DFT results

NaAlSe2 in I4/mcm by strained cells' levels (r2SCAN, without spin-orbit coupling) -> electrons' deformation potential 3.9 eV
CdI2-type SiS2 in P-3m1 by strained cells' levels (r2SCAN, without spin-orbit coupling) -> electrons' deformation potential 3.5 eV
Y2ScN3 in P-3m1 by strained cells' levels (r2SCAN, without spin-orbit coupling) -> electrons' deformation potential 5.1 eV
BeZnSn2As4 in I-4, temperature: 300, bands: hse06, carriers: electrons, doping: 19 by strained cells' levels (r2SCAN, without spin-orbit coupling) -> electrons' deformation potential 4.9 eV